We ran ωB97M-V//ωB97X-D3(BJ) on the gas-phase ion-pair formation e⁻ + SbH2(vinyl) → SbH2⁻ + C2H3⁺ + e⁻ (remark: not checked against measurements) and found that its thermochemical threshold Eth(0 K) is 9.86 eV.